With r²SCAN, we obtain for Mg3GeN [Pm-3m, no. 221] an E_f of -0.5 eV per atom.
Calculations on Rh2HoP2 [I4/mmm, no. 139] with r²SCAN yield an E_f of -1.2 eV per atom.